Computed values

## Pb₂SnSTe₂ [#156], (0001) plane strained biaxially by +1.6%
r²SCAN results
volume: 32 Å³/atom

## Mg3ZnTe4 [P-43m], +3% biaxial strain in the (111) plane
HSE06 results
calculated band gap: 2.4 eV

## Sr2Ca4Te3Se3 [C2/m]
r²SCAN results
remark: doubtful
mean electron effective mass: 0.38 m_e

## HfPdCuGa2 [I-4m2]
r2SCAN+SOC results
volume: 16 Å³/atom